Simulation summary

compound & system & method & remark & mean reaction energy per molecule [eV] & reaction energy of putting back the most weakly held molecule [eV] \\
\hline
amorphous SiO$_{2}$ surface bearing 4.1 OH groups per nm² & full inhibitor layer of butanethiol (bound by BuSH + OH* → C4H9S* + H2O), 1.45 nm² supercell, coverage of 3.4 molecules/nm² & optB88-vdW//r2SCAN+rVV10 & r2SCAN+rVV10 missed its lab check on layers' densities and losses; one patch of a glass that a learned potential made; the full layer is unfavourable at 200 °C and 100 Pa; the slab has a lower form; this layer may not form & 0.17 & 0.51 \\
bare TiN(100) & full inhibitor layer of imidazole (bound by imidazole → C3H3N2* + ½ H2), 1.78 nm² cell, 3.9 molecules per nm² & optB88-vdW//r2SCAN+rVV10 & r2SCAN+rVV10 missed its lab check on layers' densities and losses & -1.08 & -1.28 \\